With DD-PBE0 on HSE06 geometries, we obtain for Ir on Sn's site in rutile SnO2 (space group P42/mnm) (charge +2, spin 1/2, about D2h symmetry, nucleus: Ir with 6 O at 1.87 to 1.95 Å, part of the defect and with the most spin) (remark: transition-metal guests' couplings missed their lab check; much of the isotropic part may be the PAW potential's error; the PAW potential made test molecules' isotropic parts too large; the orbital term is left out, and may be large; the isotropic part lacks core polarization) an isotropic ¹⁹³Ir hyperfine coupling a of -92.6 MHz.